DFT results

We ran BEEF-vdW on neutral B in an interstitial position in HfN5NbZr3 (space group R3m) (30 atoms per supercell, pure elements as reference) (remark: doubtful: it includes the strain energy of another functional's geometry) and found that its defect formation energy is 3.88 eV.

When Al replacing Pb (site 2 of 2) in O6Pb2SnTi (space group R3) (1/8 substitution) is calculated with hybrid DFT (HSE06) (remark: doubtful: it includes the strain energy of another functional's geometry), the ΔE_sub is -1.76 eV.

We ran DFT (r2SCAN) on Bi replacing S (site 2 of 2) in La2S3 (lanthanum sulfide) (space group C2/m) (x_Bi = 5.56%) and found that its cell spin magnetic moment is 1 μ_B and its maximum spin magnetic moment on a single atom is 0.527 μ_B.

When the (100) facet of Na2NiO2Rb (space group I4/mmm) (film thickness 9.3 Å) is calculated with hybrid DFT (HSE06), the valence band maximum below the vacuum level is 3.10 eV.

When a neutral vacancy on the Sb sublattice (next to 1 Al and 3 Ga) in AlGa2Sb3 (space group Cm) (36 atoms per supercell, pure elements as reference) is calculated with MS1 (remark: doubtful: it includes the strain energy of another functional's geometry), the defect formation energy is 3.03 eV.

When Sc3Y2 (space group I4/mmm) is calculated with DFT (r2SCAN), the electronic DOS in a window of about ±0.2 eV centered on the Fermi energy is 1.752 states/eV per atom.

When the (110) facet of CaRh5Y4 (space group P4/mmm) (film thickness 7.2 Å) is calculated with hybrid DFT (HSE06), the workfunction is 3.67 eV.

When BiF5Ni (space group C2/c) is calculated with PBEsol+DMFT (remark: not the ground state), the largest long-lived d-shell local moment in the paramagnetic state is 1.928 μ_B and the largest instantaneous d-electron local moment is 1.946 μ_B.

We ran DFT (r2SCAN) on the (11-20) facet of Co4Ni3Pt (space group R3m) (film thickness 5.1 Å) and found that its workfunction is 4.56 eV.

We ran r2SCAN+SOC on the (010) facet of CaGa2Ge2Sr2 (space group Immm) (film thickness 11.6 Å) and found that its electronic DOS in a window of about ±0.2 eV centered on the Fermi energy is 0.329 states/eV per atom.

When Al2Cu3InY3 (space group Amm2) is calculated with PET-OMat-S (machine-learned potential), the Hill-averaged shear modulus GH is 43.29 GPa, the E_VRH is 109.6 GPa, the highest zone-center phonon frequency of the computed cell is 253.6 cm^-1, the alloy formation enthalpy from the P-62m parent compounds YCuIn and YCuAl is 3.551 meV atom⁻¹, the ν_VRH is 0.265 and the polycrystalline P-wave velocity is 4.822 km s⁻¹.

When neutral S on the Te site in GaIn3S3Te (space group Pm) (32 atoms/cell) is calculated with DFT (PBEsol), the computed largest Eg near the Fermi energy is 0.921 eV and the computed E_LUMO − E_HOMO is 0.921 eV.